Calculated properties

compound; case; theory; remark; adsorption energy for molecular (undissociated) adsorption, negative if favorable [eV]
amorphous Si3N4 with 4.3×10¹⁴ cm⁻² NH2 and 4.3×10¹⁴ cm⁻² NH; "tricarbonyl(trimethylenemethane)ruthenium adsorbed on a full inhibitor layer of butanoic acid (bound by nPrCOOH + NH2* → C4H7O2* + NH3; 4.3 per nm²), less one molecule per cell,, cell footprint 1.16 nm²"; HSE06-D3(BJ)//r²SCAN+rVV10; "not checked against measurements; one patch of a glass that a learned potential made; the slab has a lower form"; -0.61
clean Ru(0001) surface; "MoO2Cl2 adsorbed on a full inhibitor layer of acetic acid (bound by AcOH → C2H3O2* + ½ H2; 7.6 per nm²), cell footprint 1.57 nm²"; rev-vdW-DF2//r²SCAN+rVV10; "not checked against measurements; the adsorbed precursor is ionized, so this holds only at about one per cell"; -0.64
amorphous HfO2 with 6.7 OH/nm²; "MoCl5 adsorbed on a full inhibitor layer of butylphosphonic acid (bound by BuPO3H2 + OH* → PC4H10O3* + H2O; 3.3 per nm²), less one molecule per cell,, cell footprint 1.19 nm²"; rev-vdW-DF2//r²SCAN+rVV10; "not checked against measurements; includes a rearrangement of the surface; one patch of a glass that a learned potential made"; -1.19
amorphous InGaZnO4 with 6.9 OH/nm²; tetrakis(dimethylamido)hafnium adsorbed, cell footprint 1.16 nm²; ωB97M-V//r²SCAN+rVV10; "not checked against measurements; a lower, reacted state exists; one patch of a glass that a learned potential made; the slab has a lower form"; -2.78